According to r2SCAN ΔSCF on r2SCAN+rVV10 geometries, a Cl atom (in Cl4Si2; bonded to Si; one of 2 alike) of reacted Si2Cl6 (split into Cl4Si2 (on O and Ru) and 2 × Cl (on Ru)) on (2×2)-O/Ru(0001) (0.25 ML, hcp hollow) (θ = 0.99 nm⁻²) (remark: its lab check passed, but had no case like this; other products may be lower) has a core-level Cl 2p3/2 binding energy (from the Fermi level, calibrated to one measured line) of 198.73 eV.
At the r2SCAN ΔSCF on r2SCAN+rVV10 geometries level, a Cl atom (in Cl5Ta; bonded to Ta, and to Si of the surface) of reacted TaCl5 (inserted into a surface Si-O bond) on dried amorphous SiO2 surface with strained, exposed Si and a free OH density of 1.4 nm⁻² (θ = 0.69 nm⁻²) (remark: its lab check passed, but had no case like this; one small patch, and a learned potential made the glass; the surface is metastable, as it has a lower form; other products may be lower) shows a core-level Cl 2p3/2 binding energy (from the vacuum level of the adsorbate-free surface, calibrated to one measured line) of 206.13 eV.
According to PBEsol ΔSCF on r2SCAN+rVV10 geometries, a Cl atom (in ClOS; bonded to S; accepting an H bond from O) of reacted SOCl2 (split into ClO2S (with O from the slab, on Hf) and Cl (on Hf)) on amorphous HfO2 surface at a coverage of 6.7 OH per nm² (θ = 0.84 nm⁻²) (remark: its lab check passed, but had no case like this; one small patch, and a learned potential made the glass; other products may be lower) has a core-level Cl 2p3/2 binding energy (from the vacuum level of the adsorbate-free surface, calibrated to one measured line) of 202.85 eV.
According to PBEsol ΔSCF on r2SCAN+rVV10 geometries, a Cl atom (in CH3Cl2Si; bonded to Si; one of 2 alike) of reacted SiMeCl3 (split into CH3Cl2Si (on Si) and Cl (on Si)) on clean (100) surface of silicon with p(2×2) ordering of buckled dimers (θ = 0.85 nm⁻²) (remark: its lab check passed, but had no case like this; other products may be lower) has a core-level Cl 2p3/2 binding energy (from the vacuum level of the adsorbate-free surface, calibrated to one measured line) of 204.62 eV.
At the RPBE ΔSCF on r2SCAN+rVV10 geometries level, a Cl atom (in AlCl2; bonded to Al) of reacted AlMeCl2 (split into AlCl2 (on Ir and O) and CH3 (on O)) on Ir(111) with a quarter monolayer of O adsorbed at fcc hollows in a (2×2) pattern (θ = 0.98 nm⁻²) (remark: its lab check passed, but had no case like this; other products may be lower) shows a core-level Cl 2p3/2 binding energy (from the Fermi level, calibrated to one measured line) of 198.35 eV.
According to HSE06 ΔSCF on r2SCAN+rVV10 geometries, a Cl atom (bonded to Al of the surface) of reacted SiHCl3 (split into Cl2HSi (on Al and O) and Cl (on Al)) on clean α-Al2O3(0001) (θ = 0.73 nm⁻²) (remark: its lab check passed, but had no case like this; other products may be lower) has a core-level Cl 2p3/2 binding energy (from the vacuum level of the adsorbate-free surface, calibrated to one measured line) of 203.50 eV.
At the r2SCAN ΔSCF on r2SCAN+rVV10 geometries level, a Cl atom (bonded to Ta; Cl-Ta 2.26 Å; one of 2 alike) of intact adsorbed TaCl5 on Mo(110), with half a layer of O in threefold hollows (2×1) (coverage 0.89 per nm²) (remark: its lab check passed, but had no case like this; at best metastable, as a reacted form is lower) shows a core-level Cl 2p3/2 binding energy (from the Fermi level, calibrated to one measured line) of 198.91 eV.
According to r2SCAN ΔSCF on r2SCAN+rVV10 geometries, a Cl atom (in BCl2H5HfN3; bonded to B; one of 2 alike) of the adsorbed product of the step Hf-N-H* + BCl3 → Hf-N-BCl2* + HCl (earlier: HfCl4 binds at N-H and loses Cl as HCl, then NH3 replaces the grafted group's Cl with NH2, releasing HCl (three times)) on β-Si3N4(0001) with 6.0 NH2 and 6.0 NH per nm² (coverage 0.67 per nm²) (remark: its lab check passed, but had no case like this; the product may have lower forms) has a core-level Cl 2p3/2 binding energy (from the vacuum level of the adsorbate-free surface, calibrated to one measured line) of 202.20 eV.
According to PBEsol ΔSCF on r2SCAN+rVV10 geometries, a Cl atom (bonded to Si, and to Cu of the surface) of intact adsorbed SiMe3Cl on clean Cu(111) surface (θ = 1.14 nm⁻²) (remark: its lab check passed, but had no case like this; the hole is probably overscreened in this small cell) has a core-level Cl 2p3/2 binding energy (from the Fermi level, calibrated to one measured line) of 199.58 eV.
According to r2SCAN ΔSCF on r2SCAN+rVV10 geometries, a Cl atom (in Cl2In; bonded to In, and to Si of the surface) of reacted InCl3 (split into Cl2In (on Co and Si) and Cl (on Co and Si)) on adsorbate-free CoSi2(111) cut to expose an intact Si-Co-Si sandwich layer (θ = 0.91 nm⁻²) (remark: its lab check passed, but had no case like this; other products may be lower) has a core-level Cl 2p3/2 binding energy (from the Fermi level, calibrated to one measured line) of 198.62 eV.
According to PBEsol ΔSCF on r2SCAN+rVV10 geometries, a Cl atom (bonded to O and Zn of the surface) of reacted Cl2 (split into Cl (on Zn) and Cl (on O and Zn)) on bare amorphous InGaZnO4 (coverage 0.86 per nm²) (remark: its lab check passed, but had no case like this; one small patch, and a learned potential made the glass; other products may be lower; less sure, as electrons probably drifted into a level that the hole pulls down) has a core-level Cl 2p3/2 binding energy (from the vacuum level of the adsorbate-free surface, calibrated to one measured line) of 206.83 eV.
According to PBEsol ΔSCF on r2SCAN+rVV10 geometries, a Cl atom (bonded to Ta, and to Ni of the surface; Cl-Ta 2.44 Å, Cl-surface Ni 2.31 Å) of intact adsorbed TaCl5 on pristine (010) facet of Pnma NiSi (smallest lattice constant b) (θ = 0.89 nm⁻²) (remark: its lab check passed, but had no case like this; the thin slab distorts; the surface is metastable, as it has a lower form; at best metastable, as a reacted form is lower) has a core-level Cl 2p3/2 binding energy (from the Fermi level, calibrated to one measured line) of 198.85 eV.
At the PBEsol ΔSCF on r2SCAN+rVV10 geometries level, a Cl atom (bonded to Si, and to Ru of the surface; one of 2 alike) of intact adsorbed SiMeCl3 on bare RuAl(110) (coverage 1.00 per nm²) (remark: its lab check passed, but had no case like this; at best metastable, as a reacted form is lower) shows a core-level Cl 2p3/2 binding energy (from the Fermi level, calibrated to one measured line) of 200.43 eV.
At the r2SCAN ΔSCF on r2SCAN+rVV10 geometries level, a Cl atom (bonded to 3 W of the surface; one of 4 alike) of the adsorbed product of the step MoCl3* → MoCl2* + Cl* (earlier: MoCl5 dissociates at its bond to Cl, then the fragment gives Cl to the face) on bare W(110) (coverage 0.88 per nm²) (remark: its lab check passed, but had no case like this; one Cl had left the Mo atom beforehand, which the equation doesn't show; the product may have lower forms) shows a core-level Cl 2p3/2 binding energy (from the Fermi level, calibrated to one measured line) of 199.46 eV.
At the PBEsol ΔSCF on r2SCAN+rVV10 geometries level, a Cl atom (bonded to Mo, and to Ti of the surface) of intact adsorbed MoO2Cl2 on pristine anatase TiO2(101) (θ = 0.86 nm⁻²) (remark: its lab check passed, but had no case like this; partly dissociated, with a bond stretched by over 18%) shows a core-level Cl 2p3/2 binding energy (from the vacuum level of the adsorbate-free surface, calibrated to one measured line) of 203.70 eV.
At the RPBE ΔSCF on r2SCAN+rVV10 geometries level, a Cl atom (bonded to Si, and to Rh of the surface; one of 4 alike) of intact adsorbed Si2Cl6 on clean Rh(111) surface (θ = 1.01 nm⁻²) (remark: its lab check passed, but had no case like this; at best metastable, as a reacted form is lower) shows a core-level Cl 2p3/2 binding energy (from the Fermi level, calibrated to one measured line) of 200.06 eV.